LiO2Tb (Pnma, No. 62), U: 5, valence: 3 by r²SCAN+U, with Tb³⁺ and U = 5 eV -> highest filled 4f level in r2SCAN+U -0.1 eV, position of the lowest unoccupied 4f level (r2SCAN+U) 6.1 eV